First-principles data

| Crystal | Space group | Case | Functional | Electronic DOS in a window of about ±0.4 eV centered on the Fermi energy [states/eV per atom] |
|---|---|---|---|---|
| ordered TiSi$_{0.875}$Ge$_{0.125}$ | P2/m | ε_[100] = +2.4%, uniaxial | AM05 | 0.608 |